Simulation summary

According to r²SCAN, magnesium zinc oxide (Mg2Zn5O7) [R3m, No. 160] has a unit-cell edge length a of 3.223 angstrom and a lattice constant c of 55.15 angstrom.
At the PET-OMAD-S (machine-learned potential) level, a neutral W-on-Se antisite in NbWS3Se [P3m1] (24-atom cell, from the pure elements) (remark: doubtful: it includes the strain energy of another functional's geometry) shows an E_f of 4.30 eV.
At the PET-OMat-S+D3(BJ) (machine-learned potential) level, Na4MgTe2Cl2 [I4/mmm] (remark: without LO-TO splitting) shows a highest optical phonon frequency at Γ of 307 cm-1.
According to GGA-PBEsol, Ni2GeSi [Pmm2, No. 25] has a V/N of 12.1 Å3/atom.
According to GGA-PBE, the (10-10) surface of wurtzite GaAs [P63mc] (13.8 Å film) (remark: doubtful: it includes the strain energy of another functional's geometry) has a specific surface energy of 0.47 J/m2. In experiments on GaAs (zinc-blende, F-43m), the surface energy is 0.86 J/m² ((110) face).
According to GGA-PBEsol, an aluminum dopant on an indium site (AlIn) in indium gallium zinc oxide (InGaZnO4) [R3m, No. 160] (1 of 4 replaced) has a unit-cell edge length a of 3.269 angstrom, a lattice constant c of 25.68 angstrom, a mean dopant-site bond length (CN = 6) of 1.987 angstrom and an atomic volume change ΔΩ/Ω_0 of -3.326 %.
At the GGA-PBE level, a neutral lithium vacancy (VLi) in potassium lithium hafnium nitride (KLiHfN2) [Pmm2, No. 25] (supercell of 30 atoms) shows a net magnetic moment of the simulation cell (spin only) of 0.999 μ_B and a largest single-site spin moment (m_max) of 0.078 μ_B.
According to r²SCAN+rVV10, a neutral oxygen vacancy (VO) (site 3 of 3) in chromium oxide (CrO3) [Ama2, No. 40] (supercell of 32 atoms) has an avg. 1NN radial relaxation around the defect (+ outward, − inward) of -0.482 angstrom and a largest displacement of a host atom of 1.911 angstrom.
At the GGA-PBEsol level, a neutral zinc vacancy (VZn) (site 1 of 2) in magnesium zinc oxide (Mg2Zn3O5) [Imm2, No. 44] (supercell of 30 atoms) shows an avg. 1NN radial relaxation around the defect (+ outward, − inward) of 0.238 angstrom and a largest displacement of a host atom of 0.243 angstrom.
At the GGA-PBE level, a neutral oxygen vacancy (VO) (site 2 of 2) in gallium aluminum oxide (GaAl3O6) [R3, No. 146] (supercell of 40 atoms) shows an avg. 1NN radial relaxation around the defect (+ outward, − inward) of -0.026 angstrom and a largest displacement of a host atom of 0.202 angstrom.
According to optB88-vdW, a neutral tellurium vacancy (VTe) (site 4 of 4) in molybdenum rhenium telluride (Mo3ReTe8) [Pmm2, No. 25] (24 atoms per supercell, pure elements as reference) (remark: doubtful: it includes the strain energy of another functional's geometry) has an E_f of 2.59 eV.
According to DFT-LDA, rhenium ruthenium boride (ReRuB4) [P-6m2, No. 187] has an electronic density of states near the Fermi level (within about 0.4 eV) of 0.202 states/eV per atom.
According to GGA-PBEsol, the (001) facet of Pd [Fm-3m, No. 225] (slab thickness = 15.5 Å) has a specific surface energy of 1.90 J/m2. Experiment gives Pd (fcc, Fm-3m) a mean surface energy of 2.1 J/m².
At the GGA-PBE level, lithium silver chloride (LiAg3Cl4) [C2/m, No. 12] shows a closest atom–atom distance of 2.654 angstrom.
At the HSE level, the (11-20) facet of strontium cerium oxide (SrCeO3) [P3m1, No. 156] (slab thickness = 3.9 Å) shows a calculated energy gap of 3.75 eV.
According to Stillinger-Weber (force field), HgZn4Se4Te [Imm2, No. 44] has a frequency of the lowest Γ-point optical mode (negative values denote imaginary frequencies) of 44.34 cm-1.